Calculated properties

With HSE06 hybrid DFT, we obtain for NbV3O8 [P2/m, No. 10] a calculated energy gap of 1.90 eV.